* hydroxylated α-cristobalite SiO2(101) surface with a single-silanol density of 4.9 OH/nm², etch step (*NH)3SiF + HF(g) + NH3(g) → (*NH)2SiF2 + *NH2 + NH3(g) (HF breaking the Si-N back bond, with NH3 as the proton's relay; NH in place of three of the site's O neighbours), in-plane supercell area: 1.63 nm2: RPBE//r²SCAN+rVV10 (remark: not checked against measurements; a proton is already shared or passed in the adsorbed state) co-adsorption energy of both molecules before reaction (negative if bound) -0.91 eV